Calculated properties

compound	system	theory	remark	ΔE_ads before reaction (negative if bound) [eV]	energy change of reaction, separated reactants to products after desorption [eV]	reaction energy with products still adsorbed, relative to the separated reactants [eV]	reaction energy of the product desorption step [eV]
(011̄2) GaF₃ at the fivefold site	ligand transfer F* + AlH(CH3)2 → H* + AlF(CH3)2, which hands H to a top Ga atom (originally bonded to 5 F), in-plane supercell area: 2.01 nm2	ωB97M-V//r2SCAN+rVV10	not checked against measurements	-2.75	-0.59	-3.21	2.62